Crystal & Theory & Remark & Result \\
\hline
one adsorbed S atom on an Ir(100) substrate & RPBE & the same calculation in r2SCAN+rVV10 missed its lab check on barriers & hopping diffusion barrier in the easiest direction 0.806 eV \\
isolated W adatom on Cu(100) with 25% Pt in the top layer & r2SCAN+rVV10 & not checked against measurements; a lower route may have been missed; a lower site may have been missed; the adatom is metastable, as it's lower once it enters or rearranges the surface; functionals disagree on its spin; the added element's arrangement is assumed & hopping diffusion barrier in the easiest direction 0.763 eV; barrier for exchange with a surface atom 0.457 eV \\
a single Mo adatom on Al(111) with In in a quarter of its top layer & DFT (PBEsol) & not checked against measurements; a lower route may have been missed; a lower site may have been missed; the adatom is metastable, as it's lower once it enters or rearranges the surface; functionals disagree on its spin; the added element's arrangement is assumed & hopping diffusion barrier in the easiest direction 0.687 eV \\
one adsorbed Sb atom on an Rh(111) substrate & RPBE & the same calculation in r2SCAN+rVV10 missed its lab check on barriers & hopping diffusion barrier in the easiest direction 0.210 eV \\